According to DFT (r2SCAN), Si<sub>2</sub>C<sub>5</sub> [Pna2<sub>1</sub>] has a mass density of 1.69 g/cm^3, an energy relative to the most stable decomposition products of 1223 meV atom⁻¹ and a cohesive energy (E<sub>coh</sub>) of 5.72 eV/atom.
According to r²SCAN+rVV10, ZnHgCuAgBr<sub>6</sub> [C2] has a mass density of 5.34 g/cm^3, an energy relative to the most stable decomposition products of 37 meV atom⁻¹ and a cohesive energy (E<sub>coh</sub>) of 2.45 eV/atom.
According to hybrid DFT (HSE06), Hf<sub>3</sub>As<sub>4</sub> [I-43d] has a mass density of 10.45 g/cm^3 and an energy relative to the most stable decomposition products of 108 meV atom⁻¹.
According to DFT (r2SCAN), Cs2PbSnBi2 [Pnma] has a mass density of 5.56 g/cm^3 and a cohesive energy (E<sub>coh</sub>) of 2.37 eV/atom.
According to DFT (r2SCAN), Rb2Ba2O [P63/mmc] has a mass density of 3.07 g/cm^3, an energy relative to the most stable decomposition products of 274 meV atom⁻¹, a cohesive energy (E<sub>coh</sub>) of 2.52 eV/atom and a density of states at the Fermi level of 0.46 per eV per atom.
At the rev-vdW-DF2 level, PdLi<sub>2</sub> [R-3m] shows a mass density of 4.34 g/cm^3, an energy relative to the most stable decomposition products of 98 meV atom⁻¹ and a density of states at the Fermi level of 0.32 per eV per atom.
At the DFT (r2SCAN) level, Fe7O12 [Im-3] shows a mass density of 4.94 g/cm^3, an energy relative to the most stable decomposition products of 116 meV atom⁻¹ and a cohesive energy (E<sub>coh</sub>) of 4.96 eV/atom.
At the r²SCAN+rVV10 level, ZnBi<sub>3</sub>PbLi<sub>3</sub>Cl<sub>16</sub> [P2] shows a mass density of 4.05 g/cm^3, an energy relative to the most stable decomposition products of 40 meV atom⁻¹ and a cohesive energy (E<sub>coh</sub>) of 3.04 eV/atom.
According to DFT (r2SCAN), Os<sub>3</sub>ReTi<sub>4</sub> [Im-3m] has a mass density of 13.41 g/cm^3, an energy relative to the most stable decomposition products of 6 meV atom⁻¹, a cohesive energy (E<sub>coh</sub>) of 7.00 eV/atom and a density of states at the Fermi level of 0.44 per eV per atom.
According to r²SCAN+U, NiO<sub>2</sub> [Pa-3] has a mass density of 5.54 g/cm^3 and an energy relative to the most stable decomposition products of 26 meV atom⁻¹.
According to DFT (r2SCAN), NaTiO<sub>5</sub>P [Pnma] has a mass density of 3.26 g/cm^3, an energy relative to the most stable decomposition products of 21 meV atom⁻¹ and a cohesive energy (E<sub>coh</sub>) of 5.70 eV/atom.
At the DFT-PBEsol level, Mo<sub>2</sub>VTi<sub>2</sub>C<sub>4</sub> [P-3m1] shows a mass density of 6.89 g/cm^3, an energy relative to the most stable decomposition products of 42 meV atom⁻¹ and a density of states at the Fermi level of 0.45 per eV per atom.